* monoclinic InGa2TeSe2 (space group Cm, monoclinic): rev-vdW-DF2 volume 28.5 Å3/atom